Calculated properties

Within RPBE//r2SCAN+rVV10, an inhibitor layer of HCOOH (bound by HCOOH → CHO2* + ½ H2) on bare TiN(100) (1.78 nm² cell) (remark: r2SCAN+rVV10 missed its lab check on layers' densities and losses; its electronic state is in doubt) is found to have a saturation uptake per unit area, until sites run out or further molecules gain over 1.5 eV less than the first of 5.6 molecules per nm².
An O atom (bonded to 3 In and 1 Zn; 2.89 Å from the defect) at an O vacancy holding two H (charge 0; as two H on metals; the missing O was bonded to 1 In and 2 Zn; nearest metals Zn at 2.2 Å, In at 2.2 Å, Zn at 2.4 Å, In at 2.9 Å and Zn at 3.2 Å) in amorphous In-Ga-Zn oxide (In:Ga:Zn = 2:1:3) was studied in HSE06 on r2SCAN geometries (remark: such values missed their lab check; a learned potential made the glass), where its oxygen-17 quadrupolar coupling C_Q equals 3.00 MHz.